First-principles data

vdW-DF-cx predicts that rhombohedral OsRuFe<sub>6</sub>C<sub>8</sub> in R3, #146 (remark: doubtful: it includes the strain energy of another functional's geometry) has a ΔE<sub>mix</sub> vs. R3 RuFe<sub>3</sub>C<sub>4</sub> and R3 OsFe<sub>3</sub>C<sub>4</sub> of -0.295 meV atom⁻¹.